DFT results

Co4HfZrSiGe3 [Amm2, orthorhombic] was studied in MACE-MPA-0 (machine-learned potential), where its polycrystalline transverse sound velocity equals 2.909 km s⁻¹ and its Θ_D (elastic) equals 398.8 K.

A neutral oxygen monovacancy (3-fold site) in manganite (HMnO2) (supercell size: 32 atoms, reference: pure elements) was studied in DFT-r2SCAN, where its ΔE_f equals 3.85 eV.

Hf2S2SeTe [P3m1, trigonal] was studied in DFT (LDA), where its DOS near E_F (about ±0.4 eV) equals 0.203 states/eV per atom.

Measurements on bulk SiC (2H, P63mc) find a band gap of 3.2 eV. Within DFT-r2SCAN, the (10-10) face of 2H-carborundum (13.4 Å thick hydrogen-passivated film) is found to have a computed band gap of 3.00 eV.

Within DFT-PBEsol, the (110) face of ordered Ba0.75Sr0.25 [Fm-3m, cubic] (6.8 Å slab) is found to have a DOS near E_F (about ±0.2 eV) of 1.467 states/eV per atom.

Zr substituting for Ti (6-fold site) in Ti3C2Ge [P63/mmc] (1 in 24) was studied in DFT (LDA) (remark: doubtful: it includes the strain energy of another functional's geometry), where its ΔE_sub equals 0.58 eV.

The (11-20) face of rhombohedral germanium(II) selenide (15.7 Å slab) was studied in DFT-PBEsol, where its surface energy equals 0.36 J/m^2.

Barium-site potassium in ordered Ba0.5Sr0.5 [Pm-3m, cubic] (site fraction 1/16) was studied in DFT-r2SCAN (remark: doubtful: it includes the strain energy of another functional's geometry), where its ΔE_sub equals 0.41 eV.

The (110) face of β-caesium chloride (7.3 Å slab) was studied in PBEsol+D3(BJ), where its electron affinity (EA) equals 1.32 eV.

Within RPBE, a neutral Sc vacancy (site 3 of 3) in Sc5InN6 [Cmmm] (24-atom cell) (remark: doubtful: the moment doesn't fit the electron count, so bands are partly filled on this k-mesh) is found to have a total spin magnetic moment of the cell of 0.704 μB and a maximum atom-resolved spin moment of 0.141 μB.

Tin-site bismuth (site 4 of 4) in Sn4GeS5Se5 [P3m1, trigonal] (doped with 25% bismuth) was studied in PBE+D3(BJ), where its computed energy gap between occupied and unoccupied states equals 0.000 eV.

Within DFT-PBEsol, Ga substituting for Si (site 1 of 7) in Ge5Si7 [Cm] (7.14% Ga) is found to have a lattice parameter a of 20.41 Å, a length of lattice vector b of 3.912 Å, a c-axis length of 6.798 Å, an avg. dopant–NN distance (4 neighbors) of 2.425 Å and a volume change per atom of 0.554 %.